First-principles data

amorphous WO₃ with an OH density of 4.1 nm⁻², as a model of native W oxide, tetrakis(dimethylamido)hafnium adsorbed on a full inhibitor layer of butylphosphonic acid (bound by BuPO3H2 + OH* → PC4H10O3* + H2O; 1.4 per nm²), less one molecule per cell,, cell footprint 1.46 nm², gas pressure set to 10 Pa | transition-state theory on r2SCAN+rVV10 (remark: not checked against measurements; one patch of a glass that a learned potential made; with estimated vibrations) | log10 of the equilibrium fractional coverage of the molecular (non-dissociated) precursor state at 250 °C, ignoring its reactions: -5.6
bare (100) face of TiN, reaction ZnEt2 → ZnEt* + Et* (ZnEt2 = diethylzinc) at a full inhibitor layer of aniline (bound by aniline → C6H6N* + ½ H2; 4.5 per nm²), cell footprint 1.78 nm², gas pressure set to 10 Pa | transition-state theory on optB88-vdW//r2SCAN+rVV10 (remark: not checked against measurements; with estimated vibrations) | log10[k(250 °C)/s⁻¹] for the adsorbed precursor state reacting: -6.8
bare Cu(111) surface, reaction C5H9O2* → C5H9O* + O* at a full inhibitor layer of pivalic acid (bound by tBuCOOH → C5H9O2* + ½ H2; 3.4 per nm²), lateral cell area: 1.48 nm² | transition-state theory on r2SCAN+rVV10 (remark: this method missed its lab check on layers' densities and losses; with estimated vibrations) | Arrhenius E_a of the forward reaction at 250 °C: 1.71 eV | log10 A_fwd (pre-exponential in s⁻¹, T = 250 °C): 13.1 | decadic logarithm of the rate constant for the forward step in s⁻¹ at 250 °C: -3.4 | log₁₀ of the forward reaction rate per surface site (s⁻¹) at 250 °C, back reaction ignored: -3.4
O-precovered Mo(110) (θ = 0.5 ML, threefold hollows, 2×1 structure), reaction RuCp2 → C10H9Ru* + H* (by C-H scission, on the surface's metal atoms; RuCp2 = bis(cyclopentadienyl)ruthenium), lateral cell area: 1.12 nm² | r2SCAN+rVV10 (remark: not checked against measurements) | reaction energy with the products still adsorbed, referenced to the separated reactants: -0.98 eV
a-Si₃N₄ with 4.3 NH₂/nm² and 4.3 NH/nm², reaction N-H* + HfCl4 → N-HfCl3* + HCl at a full inhibitor layer of (3-aminopropyl)triethoxysilane (bound by APTES → SiC9H22NO3* + H*; 1.7 per nm²), cell footprint 1.16 nm², gas pressure set to 10 Pa | transition-state theory on HSE06-D3(BJ)//r2SCAN+rVV10 (remark: not checked against measurements; its edge-sharing tetrahedra may be unusually reactive; one patch of a glass that a learned potential made; other bonds change too; the reference layer relaxed to a lower form; the slab has a lower form; with estimated vibrations) | log10 of the net rate per site in s⁻¹ at 150 °C, for this reaction in the absence of competing ones: -5.4 | log10 of the net rate per site in s⁻¹ at 250 °C, for this reaction in the absence of competing ones: -1.6 | log10 of the net rate per site in s⁻¹ at 350 °C, for this reaction in the absence of competing ones: 1.0
bare W(110) surface, reaction Hf(NMe2)4 → C8H23HfN4* + H* (by C-H scission; Hf(NMe2)4 = tetrakis(dimethylamido)hafnium) at a full inhibitor layer of butyltrihydroxysilane (bound by Si(nBu)(OH)3 → SiC4H11O3* + ½ H2; 5.4 per nm²), cell footprint 1.48 nm², gas pressure set to 10 Pa | transition-state theory on optB88-vdW//r2SCAN+rVV10 (remark: not checked against measurements; from a constrained structure, not a true saddle; includes a rearrangement of the surface; other bonds change too; the inhibitors move aside, over an unknown barrier; with estimated vibrations) | log10[k(250 °C)/s⁻¹] for the adsorbed precursor state reacting: -72.9
amorphous SiO₂ with 4.1 OH/nm², reaction O-[C3H9Si]* + Al(iBu)3 → O-Al(iBu)2* + [C3H9Si]iBu (Al(iBu)3 = triisobutylaluminium) at a full inhibitor layer of (dimethylamino)trimethylsilane (bound by SiMe3(NMe2) + H* → SiC3H9* + C2H7N; 2.8 per nm²), cell footprint 1.45 nm², gas pressure set to 10 Pa | transition-state theory on r2SCAN+rVV10 (remark: not checked against measurements; from a constrained structure, not a true saddle; one patch of a glass that a learned potential made; the slab has a lower form; with estimated vibrations) | log10 A (s⁻¹), reaction from the adsorbed state, 250 °C: 11.7 | log10[k(250 °C)/s⁻¹] for the adsorbed precursor state reacting: -9.4
disordered RuO₂ on Ru(0001) with an OH density of 3.8 nm⁻² (ruthenium native-oxide model), reaction [C4H11O3P]* + Ru(tmm)(CO)3 → [C4H11O3P]Ru(tmm)(CO)2* + CO (Ru(tmm)(CO)3 = tricarbonyl(trimethylenemethane)ruthenium) at a full inhibitor layer of butylphosphonic acid (bound by BuPO3H2 + OH* → PC4H10O3* + H2O; 3.8 per nm²), less one molecule per cell,, lateral cell area: 1.57 nm² | r2SCAN+rVV10 (remark: an unconfirmed saddle; one patch of a glass that a learned potential made; the reference layer relaxed to a lower form) | length of the reacting Ru–O bond in the transition-state structure: 2.22 Å | length of the reacting Ru–C bond in the transition-state structure: 2.68 Å
bare Ru(0001) surface, bis(ethylcyclopentadienyl)ruthenium adsorbed on a full inhibitor layer of butylsilane (bound by SiH3(nBu) → SiC4H10* + H2; 6.3 per nm²), lateral cell area: 1.57 nm² | transition-state theory on optB88-vdW//r2SCAN+rVV10 (remark: not checked against measurements; the reference layer relaxed to a lower form; with estimated vibrations) | Arrhenius parameter E_a of molecular desorption at 250 °C: 0.79 eV | log10[k_des,mol (s⁻¹)] at 150 °C: 8.8 | log10[k_des,mol (s⁻¹)] at 250 °C: 10.6 | log10[k_des,mol (s⁻¹)] at 350 °C: 11.8
bare Co(0001) surface, bis(ethylcyclopentadienyl)ruthenium adsorbed on a full inhibitor layer of bis(dimethylamino)dimethylsilane (bound by SiMe2(NMe2)2 → SiC6H17N2* + ½ H2; 0.7 per nm²), lateral cell area: 1.47 nm² | rev-vdW-DF2//r2SCAN+rVV10 (remark: not checked against measurements) | molecular E_ads, negative for exothermic adsorption: -0.91 eV
bare Pt(111) surface, MoCl5 adsorbed on a full inhibitor layer of pyridine (bound by pyridine → C5H4N* + ½ H2; 4.2 per nm²), less one molecule per cell,, lateral cell area: 1.67 nm² | transition-state theory on optB88-vdW//r2SCAN+rVV10 (remark: not checked against measurements; the inhibitors move aside, over an unknown barrier; with estimated vibrations) | Arrhenius parameter E_a of molecular desorption at 400 °C: 1.68 eV | log10[k_des,mol (s⁻¹)] at 250 °C: 1.9 | log10[k_des,mol (s⁻¹)] at 400 °C: 5.6 | log10[k_des,mol (s⁻¹)] at 550 °C: 7.9
chlorinated (1̄11) surface of monoclinic HfO₂ with terminal and bridging Cl coverages of 2.3 and 6.9 nm⁻², respectively, reaction Cl* + Hf(OtBu)4 → OtBu* + HfCl(OtBu)3 (Hf(OtBu)4 = tetrakis(tert-butoxo)hafnium), lateral cell area: 1.31 nm² | r2SCAN+rVV10 (remark: not checked against measurements; includes the strain of a crowded layer) | reaction energy with the products still adsorbed, referenced to the separated reactants: -1.04 eV | net reaction energy with reactants and products at infinite separation: -0.36 eV | desorption energy E_des of the gas-phase product: 0.68 eV
amorphous MoO₃ with 4.1 OH/nm² (model of the native oxide on Mo), reaction Ru(tmm)(CO)3 → Ru(tmm)(CO)2* + CO (Ru(tmm)(CO)3 = tricarbonyl(trimethylenemethane)ruthenium) at a full inhibitor layer of acetic acid (bound by AcOH + OH* → C2H3O2* + H2O; 4.1 per nm²), less one molecule per cell,, lateral cell area: 1.46 nm² | r2SCAN+rVV10 (remark: not checked against measurements; a structure isn't fully relaxed; from a constrained structure, not a true saddle; one patch of a glass that a learned potential made; the reference layer relaxed to a lower form) | shift of the transition-state energy by the inhibitor, inhibited less uninhibited surface, each at its best site: 0.42 eV
bare TaN(100) (cubic, distorted), MoCl5 adsorbed on a full inhibitor layer of bis(dimethylamino)dimethylsilane (bound by SiMe2(NMe2)2 → SiC4H12N* + C2H6N*; 1.3 per nm²), lateral cell area: 1.54 nm² | optB88-vdW//r2SCAN+rVV10 (remark: not checked against measurements; its electronic state is in doubt; the ideal slab's distortion is peculiar to this cell) | molecular E_ads, negative for exothermic adsorption: -5.44 eV
hydroxylated w-ZnO(0001) with 5.6 bridging OH nm⁻², reaction O-H* + HfCp(NMe2)3 → O-Hf(C5H5)(NMe2)2* + HNMe2 (HfCp(NMe2)3 = (cyclopentadienyl)tris(dimethylamido)hafnium), lateral cell area: 1.08 nm² | r2SCAN+rVV10 (remark: this method missed its lab check on barriers; a lower path may exist; other bonds change too; the polar slab has an unscreened field) | E_TS relative to the separated reactants: -2.19 eV
amorphous TiO₂ with 4.1 OH/nm², HfCl4 adsorbed on a full inhibitor layer of trimethoxy(propyl)silane (bound by Si(nPr)(OMe)3 + H* → SiC5H13O2* + CH4O; 2.0 per nm²), lateral cell area: 1.46 nm² | transition-state theory on HSE06-D3(BJ)//r2SCAN+rVV10 (remark: not checked against measurements; it binds more strongly between the inhibitors; one patch of a glass that a learned potential made; with estimated vibrations) | log10[k_des,mol (s⁻¹)] at 150 °C: 0.2 | log10[k_des,mol (s⁻¹)] at 250 °C: 3.6 | log10[k_des,mol (s⁻¹)] at 350 °C: 5.9
GaN(0001) surface terminated by OH on three quarters of the top Ga and by H₂O on the remaining quarter, reaction MoF6 → MoF5* + F*, cell footprint 1.05 nm², gas pressure set to 10 Pa | transition-state theory on HSE06-D3(BJ)//r2SCAN+rVV10 (remark: r2SCAN+rVV10 missed its lab check on sticking probabilities; includes a surface proton's move; other bonds change too; the polar slab has an unscreened field; the saddle may be that of another motion; the slab has a lower form; with estimated vibrations) | log10[k(250 °C)/s⁻¹] for the adsorbed precursor state reacting: 0.5